Computed values

crystal  symmetry  theory  formation energy from the elements [eV/atom]
Nb₃SbTe₃Se₂  Cm  rev-vdW-DF2  -0.51